Calculated properties

When a neutral Nb vacancy in Nb2W3Mo2 (R-3m) (28-atom cell) is calculated with r2SCAN, the average nearest-neighbor outward relaxation at the defect site is -0.031 angstrom and the largest displacement magnitude among host-lattice atoms is 0.059 angstrom.
We ran HSE06 on a (110) slab of tetragonal CdMgSSe (P4/mmm) (slab thickness = 13.6 Å) and found that its γ_surf is 0.23 J/m².